First-principles data

crystal  system  theory  remark  change in enthalpy on reaction, ΔH, at 298 K [eV]
reaction Mo(CH2CHCH2)Cp(CO)2(g) + 3 chd(g) → Mo(s) + 3 C6H6(g) + 8/3 CH3CHCH2(g) + 2 CO(g)  chd: 1,3-cyclohexadiene  ωB97M-V with measured sublimation enthalpies  this method missed its lab check  -1.58
the reaction Ru(MeCp)2(g) + 10/3 HCHO(g) → Ru(s) + 6 C2H2(g) + 10/3 CO(g) + 13/3 H2(g)  -  ωB97M(2) with measured sublimation enthalpies  the same calculation in ωB97M-V missed its lab check  13.45
the reaction RhCp(CO)2(g) + 5 HCOOH(g) → Rh(s) + 12 CO(g) + 15/2 H2(g)  -  CCSD(T) with measured sublimation enthalpies  -  7.24
reaction Ir(EtCp)(chd)(g) + 9/2 H2(g) → Ir(s) + 13/2 C2H4(g)  chd: 1,3-cyclohexadiene  ωB97M(2) with measured sublimation enthalpies  the same calculation in ωB97M-V missed its lab check  2.39